{"formula": "cubic Cu", "sg": "No. 225", "case": "solute element Sb at the (100)-oriented free surface, unreconstructed, with the step along [011], on the vicinal (9 -1 1) surface with terraces 11.4 Å wide, one Sb per 7.6 Å of step, with Sb in place of a top-layer Cu atom at the step's foot", "xc": "PBEsol", "height relative to the unrelaxed step edge [angstrom]": -1.13, "lateral distance from the unrelaxed step edge (positive towards the lower terrace) [angstrom]": 1.67, "shortest Sb-Cu interatomic distance [angstrom]": 2.48}